Calculated properties

- gas-phase reaction Ge(NEtMe)2 → Ge(NHMe)(NEtMe) + C2H4: PBE0-D3(BJ) modulus of the imaginary harmonic frequency of the transition structure 802 cm⁻¹, transition-state C-H bond length (bond being broken) 1.762 angstrom, transition-state N-C bond length (bond being broken) 1.543 angstrom, forming N-H bond length in the transition state 1.129 angstrom
- gaseous Ge(OEt), name: ethoxogermanium: ωB97M-V//ωB97X-D3(BJ) change in cation energy upon geometry optimization from the neutral structure -0.44 eV, anion relaxation energy (E_relaxed − E_neutral geometry) -0.14 eV
- CuAl2 [I4/mcm], free-standing 0.8 nm thick (100) film, 8 atomic layers, both faces Al-terminated and cut 1.09 Å above the next Al layer, with 3.5 F atoms/nm² adsorbed in an ordered layer on the top face: PBEsol on rescaled r²SCAN geometries DOS(EF) normalised by the number of atoms in the conductor 0.322 states/(eV atom)
- the gas-phase reaction NiCl2 + H2 → NiHCl + HCl: r²SCAN-D4//PBE0-D3(BJ) (remark: not checked against measurements; the program warned about an electronic state) reaction enthalpy at 298 K 150.3 kJ/mol